Simulation summary

With RPBE, we obtain for Cl at a Σ17(530)[001] STGB of bcc Mo (one impurity atom per 0.87 nm²) (remark: the same calculation in r2SCAN missed its lab check) a segregation energy at the preferred site with respect to the substitutional position in bulk Mo (negative = exothermic) of -1.77 eV.
With r2SCAN meta-GGA, we obtain for In at the coincidence boundary between Mo (001) and TiN (001) (interfacial solute density of one atom per 0.79 nm², 8:9 surface cells in coincidence at 45°, TiN side strained by -0.7% and -0.7%) (remark: not checked against measurements; an idealized interface, with no sites tried inside the TiN) a segregation energy at the preferred site with respect to the substitutional position in bulk Mo (negative = exothermic) of -1.37 eV.